formula	case	theory	remark	result
AlN	Na_Al defect, net magnetization 2 μB (q = +2), 3 μB (q = +1)	HISS	the spin is unsure; may be a broken-symmetry spin state; this method missed its lab check	transition level above valence band (+2/+1) 0.59 eV; transition level below conduction band (+2/+1) 6.02 eV
AlI adsorbed on Al/Cu-terminated η2-CuAl(001) (axes b < c < a)	-	detailed balance with unit sticking on r²SCAN+rVV10//rev-vdW-DF2	the same calculation in rev-vdW-DF2 missed its lab check on binding energies	log10 of the desorption rate constant in s⁻¹ (200 °C) -8.3; log10 of the desorption rate constant in s⁻¹ (300 °C) -4.1; log10 of the desorption rate constant in s⁻¹ (400 °C) -1.2
C-type Y2O3	Ca_Y–Zr_Y center, charge -1, spin 1/2, on the Y site with 6 O at a mean 2.28 Å and the Y site with 6 O at a mean 2.28 Å, about C1 symmetry, nucleus: Y with 6 O at 2.27 to 2.33 Å, 3.82 Å from the atom with the most spin	HSE	hardly checked against measurements for such a metal; the orbital term is left out, and may be large; the isotropic part lacks core polarization	isotropic ⁸⁹Y hyperfine coupling a -18.1 MHz; axial ⁸⁹Y hyperfine coupling b (A∥ = a + 2b) -1.16 MHz
MgO	Mn_Mg defect, charge +2, spin 3/2, about Oh symmetry, nucleus: O with 1 Mn at 1.93 Å and 5 Mg at 2.13 to 2.34 Å, 1.93 Å from the atom with the most spin, mean of 6 alike	DD-PBE0 on HSE06 geometries	-	isotropic ¹⁷O hyperfine coupling a -0.26 MHz; axial ¹⁷O hyperfine coupling b (A∥ = a + 2b) 3.84 MHz; quadrupole coupling eQVzz/h of ¹⁷O -4.63 MHz; net spin on the atom (in its Voronoi cell) -0.013 electrons